Computed values

DFT (PBEsol) predicts that M-yttrium orthotantalate [C2/c] has a lowest zone-center optical phonon frequency (negative if imaginary) of 116.8 cm^-1, a direction-averaged optical dielectric constant of 4.735 and a n_∞ (orientational average) of 2.176.
SevenNet-l3i5 (machine-learned potential) gives tetragonal Na2InBO4 [I-4] a lowest zone-center optical phonon frequency (negative if imaginary) of 119.8 cm^-1.
PET-OMAD-S (machine-learned potential) predicts that rhombohedral CaInCl3 [R3m] has a lowest zone-center optical phonon frequency (negative if imaginary) of 37.22 cm^-1.
PET-MAD-S 1.6 (machine-learned potential) gives orthorhombic Lu2AuCu [Pmc21] a lowest zone-center optical phonon frequency (negative if imaginary) of 57.67 cm^-1.
PET-OMat-S (machine-learned potential) predicts that tetragonal PtAg3 [I4/mmm] has a lowest zone-center optical phonon frequency (negative if imaginary) of 104.3 cm^-1.
SG4 gives cubic Ti3Ge [Pm-3n] a lowest zone-center optical phonon frequency (negative if imaginary) of 136.4 cm^-1.
PBEsol+D3(BJ) gives trigonal Ca2MgO3 [P-3m1] a lowest zone-center optical phonon frequency (negative if imaginary) of 175.4 cm^-1.
PET-OMat-S (machine-learned potential) predicts that hexagonal ScNi3Ga2 [P63/mmc] has a lowest zone-center optical phonon frequency (negative if imaginary) of 73.02 cm^-1.
HSE06+D3(BJ) predicts that C13H16Ru [P-1] (remark: doubtful: the cell isn't fully relaxed) has a lowest zone-center optical phonon frequency (negative if imaginary) of 27.58 cm^-1.
PET-OMat-S (machine-learned potential) predicts that hexagonal Co3Fe [P63/mmc] has a lowest zone-center optical phonon frequency (negative if imaginary) of 115.5 cm^-1.
DFT (PBEsol) predicts that Sc2NiGa [P4/mmm] has a lowest zone-center optical phonon frequency (negative if imaginary) of 104.9 cm^-1.
PET-MAD-S 1.6 (machine-learned potential) predicts that tetragonal Hf2AuAl [I4/mmm] has a lowest zone-center optical phonon frequency (negative if imaginary) of 88.95 cm^-1.
SevenNet-l3i5+D3(BJ) (machine-learned potential) predicts that monoclinic Cd3Bi2S2Cl8 [C2/m] has a lowest zone-center optical phonon frequency (negative if imaginary) of 15.05 cm^-1.
MACE-MPA-0 (machine-learned potential) predicts that tetragonal Fe3GaZn2 [P4/mmm] has a lowest zone-center optical phonon frequency (negative if imaginary) of 122.9 cm^-1.
MACE-MPA-0 (machine-learned potential) gives monoclinic Ta2Mn4FeIr [Pm] (remark: not the ground state) a lowest zone-center optical phonon frequency (negative if imaginary) of 78.74 cm^-1.
HSE12s predicts that rhombohedral Au3VSSe3 [R3m] has a lowest zone-center optical phonon frequency (negative if imaginary) of 27.86 cm^-1.